{"compound": "bare MgO (100) substrate", "system": "surface Mg atom (bonded to 5 O, and to Cl of the adsorbate; 0.1 Å above the adsorbate-free surface's top heavy atom; one of 4 alike) beside intact adsorbed SiCl4, coverage 0.71 per nm²", "method": "r²SCAN ΔSCF on r²SCAN+rVV10 geometries", "remark": "its lab check passed, but had no case like this; a bond of the surface opens", "core-level Mg 2p3/2 binding-energy shift (relative to the substrate's own line) [eV]": 0.88, "initial-state part of the Mg 2p3/2 shift (relative to the substrate's own line) [eV]": 0.71, "final-state (screening) part of the Mg 2p3/2 shift (relative to the substrate's own line) [eV]": 0.17}